Computed values

Calculations on Ba3Ga(BO3)3 [R-3] (at 300 K) with r2SCAN meta-GGA yield a heat-carrier mean free path (median) of 53 nm, a median speed of heat-carrying phonons of 2.9 km/s and a median heat-carrier lifetime of 14 ps.
With r2SCAN meta-GGA, we obtain for monoclinic Ba2In2O5 (barium indium oxide) [No. 12] (absolute temperature 300 K) a heat-carrier mean free path (median) of 15 nm, a median speed of heat-carrying phonons of 2.3 km/s and a median heat-carrier lifetime of 6.5 ps.
With r2SCAN meta-GGA, we obtain for SrTiSi2O7 [Cmcm] (at 300 K) a heat-carrier mean free path (median) of 6.1 nm, a median speed of heat-carrying phonons of 3.2 km/s and a median heat-carrier lifetime of 2.5 ps.
With r²SCAN+rVV10, we obtain for Sr4BiNTe [I4mm] (at 300 K) a heat-carrier mean free path (median) of 20 nm, a median speed of heat-carrying phonons of 1.9 km/s and a median heat-carrier lifetime of 10 ps.
Calculations on cotunnite-type calcium dihydride [No. 62] (absolute temperature 300 K) with r2SCAN meta-GGA yield a heat-carrier mean free path (median) of 23 nm, a median speed of heat-carrying phonons of 3.1 km/s and a median heat-carrier lifetime of 7.6 ps.
With r²SCAN+rVV10, we obtain for defect chalcopyrite cadmium selenogallate (absolute temperature 300 K) a heat-carrier mean free path (median) of 87 nm, a median speed of heat-carrying phonons of 1.9 km/s and a median heat-carrier lifetime of 37 ps.
With r2SCAN meta-GGA, we obtain for clinopyroxene MgCaGe2O6 (absolute temperature 600 K) a heat-carrier mean free path (median) of 4.1 nm, a median speed of heat-carrying phonons of 3.0 km/s and a median heat-carrier lifetime of 1.5 ps.
With r²SCAN+rVV10, we obtain for trigonal Ca3TeS2 [No. 164] (absolute temperature 600 K) a heat-carrier mean free path (median) of 11 nm, a median speed of heat-carrying phonons of 2.4 km/s and a median heat-carrier lifetime of 4.7 ps.
Calculations on monoclinic Sn3Ba2S8 [No. 12] (absolute temperature 300 K) with r²SCAN+rVV10 yield a heat-carrier mean free path (median) of 43 nm, a median speed of heat-carrying phonons of 2.2 km/s and a median heat-carrier lifetime of 19 ps.
Calculations on orthorhombic VSbSe3 [No. 62] (absolute temperature 300 K) with r²SCAN+rVV10 yield a heat-carrier mean free path (median) of 26 nm, a median speed of heat-carrying phonons of 1.7 km/s and a median heat-carrier lifetime of 15 ps.
Calculations on orthorhombic VS (vanadium(II) sulfide) [No. 63] (absolute temperature 300 K) with r2SCAN meta-GGA yield a heat-carrier mean free path (median) of 47 nm, a median speed of heat-carrying phonons of 3.6 km/s and a median heat-carrier lifetime of 12 ps.
With r2SCAN meta-GGA, we obtain for orthorhombic CaLuO4B [No. 62] (absolute temperature 600 K) a heat-carrier mean free path (median) of 8.6 nm, a median speed of heat-carrying phonons of 2.6 km/s and a median heat-carrier lifetime of 3.0 ps.
With r2SCAN meta-GGA, we obtain for trigonal Gd2CF2 [No. 164] (absolute temperature 600 K) a heat-carrier mean free path (median) of 9.0 nm, a median speed of heat-carrying phonons of 2.6 km/s and a median heat-carrier lifetime of 3.8 ps.
Calculations on rhombohedral TiMn2CoO6 [No. 146] (absolute temperature 600 K) with r²SCAN+U yield a heat-carrier mean free path (median) of 17 nm, a median speed of heat-carrying phonons of 3.7 km/s and a median heat-carrier lifetime of 3.7 ps.
Calculations on TiAl3-type Pd3Ta (absolute temperature 600 K) with r2SCAN meta-GGA yield a heat-carrier mean free path (median) of 6.9 nm, a median speed of heat-carrying phonons of 2.1 km/s and a median heat-carrier lifetime of 3.4 ps.
Calculations on trigonal GaBiTeO6 [No. 149] (absolute temperature 600 K) with r2SCAN meta-GGA yield a heat-carrier mean free path (median) of 8.9 nm, a median speed of heat-carrying phonons of 2.4 km/s and a median heat-carrier lifetime of 4.2 ps.